DFT results

According to hybrid DFT (HSE06), Zr on Ta's site in ferroelectric LiTaO3 [R3c] has a displacement of the Zr atom from the lattice site (charge +3) of 0.17 Å.